First-principles data

1. interstitial H in amorphous In-Ga-Zn oxide (In:Ga:Zn = 4:1:1), 174-atom sample no. 4: DD-PBE0 + transition-state theory with r2SCAN prefactors (remark: a learned potential made the glass; the activation energy is too high, to judge by measurements) activation energy of the defect diffusion coefficient, charge +1, 100–400 °C 1.40 eV, common logarithm of the pre-exponential diffusion constant D₀ in cm² s⁻¹, charge state +1, 100 to 400 °C -0.8
2. O-site vacancy in the amorphous phase of InGaZnO₄, 168-atom supercell, sample 2: HISS + transition-state theory with r2SCAN prefactors (remark: a learned potential made the glass; not checked against measurements) activation energy of the defect diffusion coefficient, charge +2, 100–400 °C 1.46 eV, common logarithm of the pre-exponential diffusion constant D₀ in cm² s⁻¹, charge state +2, 100 to 400 °C -1.4
3. H interstitial in amorphous In-Ga-Zn-O (In:Ga:Zn = 1:1:4), 156-atom supercell, sample 1: HISS + transition-state theory with r2SCAN prefactors (remark: a learned potential made the glass; the activation energy is too high, to judge by measurements; the highest saddle's energy is only estimated) activation energy of the defect diffusion coefficient, charge +1, 100–400 °C 1.27 eV, common logarithm of the pre-exponential diffusion constant D₀ in cm² s⁻¹, charge state +1, 100 to 400 °C -0.5
4. H interstitial in amorphous In-Ga-O (In:Ga = 1:5), 180-atom supercell, sample 1: DD-PBE0 + transition-state theory with r2SCAN prefactors (remark: a learned potential made the glass; the activation energy is too high, to judge by measurements) activation energy of the defect diffusion coefficient, charge +1, 100–400 °C 1.41 eV, common logarithm of the pre-exponential diffusion constant D₀ in cm² s⁻¹, charge state +1, 100 to 400 °C -1.3
5. an O vacancy in amorphous In-Ga-Zn oxide (In:Ga:Zn = 10:1:1), 177-atom sample no. 7: HISS + transition-state theory with r2SCAN prefactors (remark: a learned potential made the glass; not checked against measurements; the highest saddle's energy is only estimated; corrected for the glass's own relaxation) activation energy of the defect diffusion coefficient, charge +2, 100–400 °C 1.30 eV, common logarithm of the pre-exponential diffusion constant D₀ in cm² s⁻¹, charge state +2, 100 to 400 °C -1.7
6. missing oxygen atom in amorphous In-Ga oxide with an In-to-Ga atomic ratio of 2:1, 180-atom supercell, sample 2: DD-PBE0 + transition-state theory with r2SCAN prefactors (remark: a learned potential made the glass; not checked against measurements; the highest saddle's energy is only estimated) activation energy of the defect diffusion coefficient, charge +2, 100–400 °C 1.28 eV, common logarithm of the pre-exponential diffusion constant D₀ in cm² s⁻¹, charge state +2, 100 to 400 °C -1.1
7. H interstitial in amorphous In-Ga-Zn-O (In:Ga:Zn = 3:1:1), 168-atom supercell, sample 2: DD-PBE0 + transition-state theory with r2SCAN prefactors (remark: a learned potential made the glass; the activation energy is too high, to judge by measurements; the highest saddle's energy is only estimated) activation energy of the defect diffusion coefficient, charge +1, 100–400 °C 1.31 eV, common logarithm of the pre-exponential diffusion constant D₀ in cm² s⁻¹, charge state +1, 100 to 400 °C -1.0
8. an O vacancy in amorphous In-Ga-Zn oxide (In:Ga:Zn = 1:1:2), 162-atom sample no. 4: HSE06 (relaxed in HSE06) + transition-state theory with r2SCAN prefactors (remark: a learned potential made the glass; not checked against measurements; corrected for the glass's own relaxation) activation energy of the defect diffusion coefficient, charge +2, 100–400 °C 0.95 eV, common logarithm of the pre-exponential diffusion constant D₀ in cm² s⁻¹, charge state +2, 100 to 400 °C -2.5
9. H interstitial in amorphous In-Zn-O (In:Zn = 1:2), sample-averaged value: HSE06 + transition-state theory with r2SCAN prefactors (remark: a learned potential made the glass; the activation energy is too high, to judge by measurements) activation energy of the defect diffusion coefficient, charge +1, 100–400 °C 1.26 eV
10. oxygen vacancy (V_O) in amorphous indium gallium zinc oxide with In:Ga:Zn = 4:2:3, 168-atom supercell, sample 4: DD-PBE0 + transition-state theory with r2SCAN prefactors (remark: a learned potential made the glass; not checked against measurements) activation energy of the defect diffusion coefficient, charge +2, 100–400 °C 1.22 eV, common logarithm of the pre-exponential diffusion constant D₀ in cm² s⁻¹, charge state +2, 100 to 400 °C -2.2
11. missing oxygen atom in amorphous Ga-Zn oxide with an Ga-to-Zn atomic ratio of 1:1, 162-atom supercell, sample 4: r2SCAN + transition-state theory (remark: a learned potential made the glass; not checked against measurements; corrected for the glass's own relaxation) activation energy of the defect diffusion coefficient, charge +2, 100–400 °C 1.70 eV, common logarithm of the pre-exponential diffusion constant D₀ in cm² s⁻¹, charge state +2, 100 to 400 °C -1.8
12. H interstitial in amorphous In-Zn-O (In:Zn = 1:5), 150-atom supercell, sample 6: HSE06 (relaxed in HSE06) + transition-state theory with r2SCAN prefactors (remark: a learned potential made the glass; the activation energy is too high, to judge by measurements; the highest saddle's energy is only estimated) activation energy of the defect diffusion coefficient, charge +1, 100–400 °C 0.93 eV, common logarithm of the pre-exponential diffusion constant D₀ in cm² s⁻¹, charge state +1, 100 to 400 °C -1.9
13. an O vacancy in amorphous In-Ga-Zn oxide (In:Ga:Zn = 2:3:1), 174-atom sample no. 8: HSE06 (relaxed in HSE06) + transition-state theory with r2SCAN prefactors (remark: a learned potential made the glass; not checked against measurements; the highest saddle's energy is only estimated; corrected for the glass's own relaxation) activation energy of the defect diffusion coefficient, charge +2, 100–400 °C 1.20 eV, common logarithm of the pre-exponential diffusion constant D₀ in cm² s⁻¹, charge state +2, 100 to 400 °C -1.6
14. H interstitial in amorphous In-Ga-Zn-O (In:Ga:Zn = 3:1:2), 168-atom supercell, sample 4: HSE06 (relaxed in HSE06) + transition-state theory with r2SCAN prefactors (remark: a learned potential made the glass; the activation energy is too high, to judge by measurements) activation energy of the defect diffusion coefficient, charge +1, 100–400 °C 1.23 eV, common logarithm of the pre-exponential diffusion constant D₀ in cm² s⁻¹, charge state +1, 100 to 400 °C -0.9
15. H interstitial in amorphous Ga-Zn-O (Ga:Zn = 2:1), 168-atom supercell, sample 2: HSE06 + transition-state theory with r2SCAN prefactors (remark: a learned potential made the glass; the activation energy is too high, to judge by measurements) activation energy of the defect diffusion coefficient, charge +1, 100–400 °C 1.12 eV, common logarithm of the pre-exponential diffusion constant D₀ in cm² s⁻¹, charge state +1, 100 to 400 °C -1.7
16. missing oxygen atom in amorphous In-Ga oxide with an In-to-Ga atomic ratio of 1:1, 180-atom supercell, sample 3: r2SCAN + transition-state theory (remark: a learned potential made the glass; not checked against measurements; corrected for the glass's own relaxation) activation energy of the defect diffusion coefficient, charge +2, 100–400 °C 1.75 eV, common logarithm of the pre-exponential diffusion constant D₀ in cm² s⁻¹, charge state +2, 100 to 400 °C -0.7
17. missing oxygen atom in amorphous In-Zn oxide with an In-to-Zn atomic ratio of 1:1, 162-atom supercell, sample 1: HSE06 (relaxed in HSE06) + transition-state theory with r2SCAN prefactors (remark: a learned potential made the glass; not checked against measurements; corrected for the glass's own relaxation) activation energy of the defect diffusion coefficient, charge +2, 100–400 °C 1.08 eV, common logarithm of the pre-exponential diffusion constant D₀ in cm² s⁻¹, charge state +2, 100 to 400 °C -1.6
18. H interstitial in amorphous Ga-Zn-O (Ga:Zn = 5:1), sample-averaged value: r2SCAN + transition-state theory (remark: a learned potential made the glass; the activation energy is too high, to judge by measurements) activation energy of the defect diffusion coefficient, charge +1, 100–400 °C 1.28 eV
19. oxygen vacancy (V_O) in amorphous indium gallium zinc oxide with In:Ga:Zn = 2:1:3, 162-atom supercell, sample 2: HSE06 (relaxed in HSE06) + transition-state theory with r2SCAN prefactors (remark: a learned potential made the glass; not checked against measurements; the highest saddle's energy is only estimated; corrected for the glass's own relaxation) activation energy of the defect diffusion coefficient, charge +2, 100–400 °C 0.85 eV, common logarithm of the pre-exponential diffusion constant D₀ in cm² s⁻¹, charge state +2, 100 to 400 °C -0.5
20. interstitial H in amorphous In-Zn oxide (In:Zn = 2:1), 168-atom sample no. 4: r2SCAN + transition-state theory (remark: a learned potential made the glass; the activation energy is too high, to judge by measurements) activation energy of the defect diffusion coefficient, charge +1, 100–400 °C 1.42 eV, common logarithm of the pre-exponential diffusion constant D₀ in cm² s⁻¹, charge state +1, 100 to 400 °C -1.0
21. oxygen vacancy (V_O) in amorphous indium gallium zinc oxide with In:Ga:Zn = 1:3:2, 168-atom supercell, sample 3: HSE06 (relaxed in HSE06) + transition-state theory with r2SCAN prefactors (remark: a learned potential made the glass; not checked against measurements) activation energy of the defect diffusion coefficient, charge +2, 100–400 °C 1.29 eV, common logarithm of the pre-exponential diffusion constant D₀ in cm² s⁻¹, charge state +2, 100 to 400 °C -2.1
22. oxygen vacancy (V_O) in amorphous indium gallium zinc oxide with In:Ga:Zn = 1:3:6, 154-atom supercell, sample 8: HSE06 (relaxed in HSE06) + transition-state theory with r2SCAN prefactors (remark: a learned potential made the glass; not checked against measurements) activation energy of the defect diffusion coefficient, charge +2, 100–400 °C 1.10 eV, common logarithm of the pre-exponential diffusion constant D₀ in cm² s⁻¹, charge state +2, 100 to 400 °C -1.5
23. H interstitial in amorphous In-Ga-Zn-O (In:Ga:Zn = 1:4:1), sample-averaged value: DD-PBE0 + transition-state theory with r2SCAN prefactors (remark: a learned potential made the glass; the activation energy is too high, to judge by measurements) activation energy of the defect diffusion coefficient, charge +1, 100–400 °C 1.41 eV
24. a-Ga₂O₃:H_i, 180-atom supercell, sample 1: HISS + transition-state theory with r2SCAN prefactors (remark: a learned potential made the glass; the activation energy is too high, to judge by measurements) activation energy of the defect diffusion coefficient, charge +1, 100–400 °C 1.65 eV, common logarithm of the pre-exponential diffusion constant D₀ in cm² s⁻¹, charge state +1, 100 to 400 °C -0.2